First-principles data

Crystal & System & Method & Remark & Result \\
\hline
Si$_{3}$Ge (P-4m2) doped with arsenic to 1.9×10²⁰ cm⁻³ (0.521% of the silicon sites) & long-range-ordered alloy, q = 0 dopant with periodic images, nearest neighbors 2 Si and 2 Ge, r2SCAN lattice of the undoped host, site point group mm2, no SOC & LAK on r²SCAN geometries & not checked against measurements; another form is close in energy, and other methods may prefer it & band velocity relative to the undoped band's (corrected for the array's band folding, at the Fermi surface) 0.97; spectral weight kept by the unfolded band (at the Fermi surface) 95 %; share of the band on As (at the Fermi surface) 1.8 %; share of the band on the replaced atom before doping (at the Fermi surface) 0.4 % \\
GaN (P63mc) with Bi on 2.78% of the N sites (1.2×10²¹ cm⁻³) & periodic array of neutral dopants, at the undoped r2SCAN lattice, no spin-orbit coupling & LAK on r²SCAN geometries & not checked against measurements & band velocity relative to the undoped band's (corrected for the array's band folding, conduction band, at the level that one electron per dopant would reach) 0.98; spectral weight kept by the unfolded band (conduction band, at the level that one electron per dopant would reach) 87 %; share of the band on Bi (conduction band, at the level that one electron per dopant would reach) 0.9 %; share of the band on the replaced atom before doping (conduction band, at the level that one electron per dopant would reach) 1.7 % \\
GaP (F-43m) at 6.25% Zn occupancy of the Ga site (1.5×10²¹ Zn atoms per cm³) & periodic neutral impurities, r2SCAN lattice of the undoped host, spin-orbit coupling neglected & HSE06 on r²SCAN geometries & not checked against measurements & band velocity relative to the undoped band's (corrected for the array's band folding, at the Fermi surface) 1; spectral weight kept by the unfolded band (at the Fermi surface) 88 %; share of the band on Zn (at the Fermi surface) 4.0 %; share of the band on the replaced atom before doping (at the Fermi surface) 1.8 % \\
Zn-substituted SiGe (F-43m, 3.12% Zn occupancy on the Si site, 7.3×10²⁰ cm⁻³) & ordered alloy, periodic dopants in charge state q = 0, undoped lattice parameters from r2SCAN, w/o SOC & LAK on r²SCAN geometries & not checked against measurements; the band is ill-defined at some k-points; the mass is rough, as the band is strongly mixed & band velocity relative to the undoped band's (corrected for the array's band folding, at the Fermi surface) 0.94 \\
γ-InSe in space group R3m with Zn on 2% of its In sites, N(Zn) = 3.4×10²⁰ cm⁻³ & bulk layered crystal, periodic neutral dopants, site beside 3 Se and 1 In (lower half of its layer, along z), undoped r2SCAN+rVV10 lattice, site symmetry 3m, no SOC & TASK on r²SCAN+rVV10 geometries & not checked against measurements; another form is close in energy, and other methods may prefer it & band velocity relative to the undoped band's (corrected for the array's band folding, at the Fermi surface) 0.96; spectral weight kept by the unfolded band (at the Fermi surface) 80 %; share of the band on Zn (at the Fermi surface) 2.9 %; share of the band on the replaced atom before doping (at the Fermi surface) 0.5 % \\
InGaZnO4 (R3m) with Pb on 6.25% of the Zn sites (7.7×10²⁰ cm⁻³) & crystal with Ga and Zn in separate layers, periodic array of neutral dopants, at the undoped r2SCAN lattice, site symmetry m, no spin-orbit coupling & TASK on r²SCAN geometries & not checked against measurements & band velocity relative to the undoped band's (corrected for the array's band folding, conduction band, at the level that one electron per dopant would reach) 0.92; spectral weight kept by the unfolded band (conduction band, at the level that one electron per dopant would reach) 91 %; share of the band on Pb (conduction band, at the level that one electron per dopant would reach) 1.3 %; share of the band on the replaced atom before doping (conduction band, at the level that one electron per dopant would reach) 0.5 % \\
Zn$_{2}$SnO$_{4}$ (P$_{4122}$) with In at 1.5×10²¹ cm⁻³ on 6.25% of Zn sites & r2SCAN cell dimensions of the dopant-free crystal, periodic neutral dopants on 6-coordinate sites with O ligands, local point group 2, spin-orbit effects excluded & HSE06 on r²SCAN geometries & not checked against measurements; another form is close in energy, and other methods may prefer it & band velocity relative to the undoped band's (corrected for the array's band folding, at the Fermi surface) 1.03; spectral weight kept by the unfolded band (at the Fermi surface) 99 %; share of the band on In (at the Fermi surface) 3.1 %; share of the band on the replaced atom before doping (at the Fermi surface) 1.1 % \\
Zn$_{2}$SnO$_{4}$ (P$_{4122}$) with Al at 1.5×10²¹ cm⁻³ on 6.25% of Zn sites & r2SCAN cell dimensions of the dopant-free crystal, periodic neutral dopants on 6-coordinate sites with O ligands, local point group 2, spin-orbit effects excluded & DFT (r2SCAN) & not checked against measurements & band velocity relative to the undoped band's (corrected for the array's band folding, at the Fermi surface) 0.98; spectral weight kept by the unfolded band (at the Fermi surface) 98 %; share of the band on Al (at the Fermi surface) 0.5 %; share of the band on the replaced atom before doping (at the Fermi surface) 1.1 % \\
rutile GeO$_{2}$ (P42/mnm) doped with Nb on 6.25% of the Ge sites (2.2×10²¹ cm⁻³) & periodic neutral impurities, r2SCAN lattice of the undoped host, spin-orbit coupling neglected & HSE06 on r²SCAN geometries & not checked against measurements & band velocity relative to the undoped band's (corrected for the array's band folding, conduction band, at the level that one electron per dopant would reach) 0.93; spectral weight kept by the unfolded band (conduction band, at the level that one electron per dopant would reach) 80 %; share of the band on Nb (conduction band, at the level that one electron per dopant would reach) 6.6 %; share of the band on the replaced atom before doping (conduction band, at the level that one electron per dopant would reach) 3.4 % \\
hexagonal AlN (P63mc) in which S substitutes for 1.39% of the N (dopant concentration 6.7×10²⁰ cm⁻³) & neutral dopant superlattice, lattice fixed at the undoped r2SCAN value, C$_{s}$ site, without SOC & TASK on r²SCAN geometries & not checked against measurements & band velocity relative to the undoped band's (corrected for the array's band folding, conduction band, at the level that one electron per dopant would reach) 0.92; spectral weight kept by the unfolded band (conduction band, at the level that one electron per dopant would reach) 81 %; share of the band on S (conduction band, at the level that one electron per dopant would reach) 1.6 %; share of the band on the replaced atom before doping (conduction band, at the level that one electron per dopant would reach) 0.8 % \\
S-substituted AlAs (F-43m, 3.12% S occupancy on the As site, 6.8×10²⁰ cm⁻³) & periodic neutral impurities, r2SCAN lattice of the undoped host, spin-orbit coupling neglected & TASK on r²SCAN geometries & not checked against measurements & band velocity relative to the undoped band's (corrected for the array's band folding, at the Fermi surface) 0.99; spectral weight kept by the unfolded band (at the Fermi surface) 94 %; share of the band on S (at the Fermi surface) 3.7 %; share of the band on the replaced atom before doping (at the Fermi surface) 1.4 % \\
Si$_{3}$Ge (P-4m2) doped with indium to 3.8×10²⁰ cm⁻³ (3.12% of the germanium sites) & ordered alloy, periodic dopants in charge state q = 0, undoped lattice parameters from r2SCAN, w/o SOC & TASK on r²SCAN geometries & not checked against measurements & band velocity relative to the undoped band's (corrected for the array's band folding, at the Fermi surface) 0.93; spectral weight kept by the unfolded band (at the Fermi surface) 78 %; share of the band on In (at the Fermi surface) 7.0 %; share of the band on the replaced atom before doping (at the Fermi surface) 1.1 % \\
cubic BN (F-43m) with S/(S+N) = 6.25% (5.3×10²¹ cm⁻³) & periodic neutral impurities, r2SCAN lattice of the undoped host, spin-orbit coupling neglected & LAK on r²SCAN geometries & not checked against measurements & band velocity relative to the undoped band's (corrected for the array's band folding, at the Fermi surface) 0.93; spectral weight kept by the unfolded band (at the Fermi surface) 90 %; share of the band on S (at the Fermi surface) 14 %; share of the band on the replaced atom before doping (at the Fermi surface) 2.0 % \\
P63mc ZnO containing 1.2×10²¹ cm⁻³ of Re_Zn substitutional defects (2.78% of Zn sites) & neutral dopant array, unrelaxed cell (undoped r2SCAN lattice), site symmetry 1, SOC off & LAK on r²SCAN geometries & not checked against measurements; another form is close in energy, and other methods may prefer it & band velocity relative to the undoped band's (corrected for the array's band folding, conduction band, at the level that one electron per dopant would reach) 0.86; spectral weight kept by the unfolded band (conduction band, at the level that one electron per dopant would reach) 80 %; share of the band on Re (conduction band, at the level that one electron per dopant would reach) 9.6 %; share of the band on the replaced atom before doping (conduction band, at the level that one electron per dopant would reach) 1.2 % \\
heavily selenium-doped 3C-SiC (F-43m, doping concentration 1.5×10²¹ cm⁻³, 3.12% C-site substitution) & periodic neutral impurities, r2SCAN lattice of the undoped host, spin-orbit coupling neglected & TASK on r²SCAN geometries & not checked against measurements; the mass is rough, as the band is strongly mixed & band velocity relative to the undoped band's (corrected for the array's band folding, at the Fermi surface) 1.01 \\
heavily titanium-doped 3C-SiC (F-43m, doping concentration 1.5×10²¹ cm⁻³, 3.12% C-site substitution) & without spin-orbit coupling, r2SCAN cell size and shape kept as before doping, periodically spaced neutral dopants, local point group 3m & HSE06 on r²SCAN geometries & not checked against measurements & band velocity relative to the undoped band's (corrected for the array's band folding, conduction band, at the level that one electron per dopant would reach) 0.71; spectral weight kept by the unfolded band (conduction band, at the level that one electron per dopant would reach) 56 %; share of the band on Ti (conduction band, at the level that one electron per dopant would reach) 20 %; share of the band on the replaced atom before doping (conduction band, at the level that one electron per dopant would reach) 0.9 % \\